DFT results

(100)-oriented orthorhombic Nb3MoCN2 surface in Immm, slab thickness = 8.7 Å | GGA-PBEsol | mean density of states in a window of roughly ±0.2 eV centred on EF: 0.547 states/eV per atom
monoclinic Hf2ZrTiSe8 in P2/m, atomically thin sheet, 1-layer-thick film | rVV10 | E_form: -1.13 eV/atom
tetragonal Ta2NbAl9 in I4/mmm | r²SCAN+rVV10 | mean density of states in a window of roughly ±0.4 eV centred on EF: 0.158 states/eV per atom
tetragonal Y3Ni2Zn in P4/mmm, neutral H interstitial, 24-atom supercell, referenced to the pure elements | GGA-PBEsol | defect formation energy: -0.59 eV
orthorhombic ordered Sn0.125Si0.375Ge0.5 in Fmm2, In-for-Sn substitution, site fraction 1/4 | r²SCAN | ΔE_sub: 0.42 eV
tetragonal RuPtNiAl3 in P4mm, Zn-for-Pt substitution, site fraction 1/4 | GGA-PBEsol | mean density of states in a window of roughly ±0.4 eV centred on EF: 0.348 states/eV per atom
(100)-oriented tetragonal ScAg8 surface in I4/mmm, slab thickness = 8.6 Å | HSE | calculated Eg: 0.00 eV
(100)-oriented monoclinic AuIn6Bi2 surface in P2/m, slab thickness = 13.4 Å | DFT-LDA | work function: 4.29 eV